Simulation summary

Q: What does r2SCAN give for Ba2WO5 (space group Pnma, #62)?
A: The E(VB) − E(VB−1) is 0.00 eV.

Q: What does r2SCAN give for Cu2GaBS4 (space group I-4)?
A: The E(VB) − E(VB−1) is 0.10 eV.

Task: estimate the r2SCAN result for BaBe2Ge2O7 (space group Pmn21, #31).
Answer: E(VB) − E(VB−1) 0.00 eV

Task: estimate the r2SCAN result for HfTa(PO4)3 (space group R3c, #161).
Answer: E(VB) − E(VB−1) 0.00 eV

Q: What does r2SCAN+rVV10 give for CsCuPS3 (space group P21/c)?
A: The E(VB) − E(VB−1) is 0.00 eV.

Q: What does r2SCAN give for BaWN3 (space group P2, #3)?
A: The E(VB) − E(VB−1) is 0.27 eV.

Q: What does r2SCAN+rVV10 give for Cs2Pb2TeSe2 (space group C2/m, #12)?
A: The E(VB) − E(VB−1) is 0.50 eV.

Task: estimate the r2SCAN+rVV10 result for Rb2KCaCl5 (space group Immm).
Answer: E(VB) − E(VB−1) 0.00 eV